DFT results

With r²SCAN + T-matrix and Boltzmann transport, we obtain for Be substituting for Si in 4H-SiC [No. 186] (4H, hexagonal silicon site, -2 charge state, defect density 1e20 cm⁻³, electron-phonon scattering neglected, isotropic average) (remark: this method missed its lab check on dopants that give free carriers; the change in the bonds probably reaches beyond the atoms calculated) a LTC at 300 K with the defect modelled solely by its mass difference ΔM of 365 W m-1 K-1.